Calculated properties

Mg-doped wurtzite ZnS with Mg on 4.17% of cation sites, fully relaxed, single Zn46Mg2S48 SQS by DFT-LDA (remark: not checked against measurements) → piezoelectrically stiffened longitudinal sound velocity along the c axis 6.14 km s⁻¹
wurtzite GaN with Ca on 16.7% of the cation sites and Zr on 16.7% of the cation sites, (0001) film at -2% biaxial strain, one quasi-random Ga32Ca8Zr8N48 cell by r2SCAN meta-GGA (remark: not checked against measurements) → piezoelectrically stiffened longitudinal sound velocity along the c axis 6.96 km s⁻¹
Cd-doped wurtzite ZnS with Cd on 41.7% of cation sites, fully relaxed, single Zn28Cd20S48 SQS by DFT-LDA (remark: not checked against measurements) → piezoelectrically stiffened longitudinal sound velocity along the c axis 5.36 km s⁻¹
Mg-doped wurtzite ZnS with Mg on 50% of cation sites, fully relaxed, single Zn24Mg24S48 SQS by GGA-PBEsol (remark: not checked against measurements) → piezoelectrically stiffened longitudinal sound velocity along the c axis 6.02 km s⁻¹
Zr-doped wurtzite ZnO with Zr on 4.17% of cation sites and charge-compensating vacancies on 4.17% of cation sites, fully relaxed, single Zn44Zr2O48 SQS by HSE06 hybrid DFT (remark: not checked against measurements) → piezoelectrically stiffened longitudinal sound velocity along the c axis 5.38 km s⁻¹
Mn-doped wurtzite ZnO with Mn on 25% of cation sites, fully relaxed, single Zn36Mn12O48 SQS by HSE06 hybrid DFT (remark: not checked against measurements; an electronic state is unsure) → piezoelectrically stiffened longitudinal sound velocity along the c axis 6.35 km s⁻¹
wurtzite GaN with 16.7% Mg and 16.7% Sn on the cation sublattice, fully relaxed, single Ga32Mg8Sn8N48 SQS by GGA-PBEsol (remark: not checked against measurements) → piezoelectrically stiffened longitudinal sound velocity along the c axis 7.32 km s⁻¹
wurtzite ZnO doped with Na on 8.33% of cation sites and charge-compensated by vacancies on 4.17% of the O sites, fully relaxed, single Zn44Na4O46 SQS by r2SCAN meta-GGA (remark: not checked against measurements) → piezoelectrically stiffened longitudinal sound velocity along the c axis 6.02 km s⁻¹
wurtzite AlN with As on 2.08% of the anion sites, stress-free, Al48N47As cell by DFT-LDA → piezoelectrically stiffened longitudinal sound velocity along the c axis 10.75 km s⁻¹
Ce-doped wurtzite ZnO with Ce on 4.17% of cation sites and charge-compensating vacancies on 4.17% of cation sites, fully relaxed, single Zn44Ce2O48 SQS by r2SCAN+rVV10 (remark: not checked against measurements) → piezoelectrically stiffened longitudinal sound velocity along the c axis 6.25 km s⁻¹